GFN1-xTB (tight binding) gives α-Si<sub>3</sub>N<sub>4</sub> in P31c, #159 (-3% biaxial strain parallel to (0001), zero out-of-plane strain) an E<sub>strained</sub> − E<sub>unstrained</sub> of 29.14 meV per atom and a mean in-plane normal stress in the tension-positive convention of -14.30 GPa. PET-OMat-S+D3(BJ) (machine-learned potential) gives ordered Ge<sub>1.5</sub>Si<sub>1.5</sub>N<sub>4</sub> in P-6, #174 ((0001) in-plane biaxial strain of -0.75%) an E<sub>strained</sub> − E<sub>unstrained</sub> of 1.810 meV per atom and a mean in-plane normal stress in the tension-positive convention of -3.414 GPa. PET-OMat-S (machine-learned potential) predicts that a sheet of TaWS2Se2 (+1.6% uniaxial strain in its plane, at right angles to a shortest lattice vector, other dimensions held) has an E<sub>strained</sub> − E<sub>unstrained</sub> of 2.422 meV per atom and a σ<sub>2D</sub> (uniaxial, tensile positive) of 1.511 N/m. PBE+D3(BJ) predicts that ordered InTe<sub>0.375</sub>Se<sub>0.375</sub>S<sub>0.25</sub> in P3m1, #156 (shear strain of +1.5% between the [1-100] and [0001] directions) has an E<sub>strained</sub> − E<sub>unstrained</sub> of 0.204 meV per atom and a shear stress of 0.143 GPa.